| Compound | Space group | Case | Functional | Remark | Surface energy [J m⁻²] |
|---|---|---|---|---|---|
| Hf₂Ta₂Al₃(20-21) slab | #191 | - | r²SCAN | - | 2.26 |
| In2Te2S | Imm2 | (110) surface | r²SCAN | - | 0.33 |
| Pd₄Ag₇Au(122) slab | #2 | - | r2SCAN+rVV10 | - | 1.40 |
| TiCuSi | Pnma | (210) surface | r²SCAN | - | 1.78 |
| AgAsSe₃F₆(100) slab | #12 | - | r2SCAN+rVV10 | - | 0.22 |
| Zr₂Ga₃(151) slab | #43 | - | r²SCAN | - | 1.66 |
| Pd₁₃Se₂(010) slab | #2 | - | r²SCAN | - | 1.12 |
| MgZn₄Te₅(10-10) slab | #156 | - | r²SCAN | - | 0.28 |
| Pr₃CdN(110) slab | #221 | - | r²SCAN | - | 1.03 |
| TaMo2O6 | P42nm | (210) surface | r2SCAN+U+rVV10 | may be polar | 1.62 |
| Ga15RuSi16O48 | Cm | (010) surface | r²SCAN | - | 1.54 |
| TiTa₂B₂(211) slab | #127 | - | r²SCAN | - | 3.21 |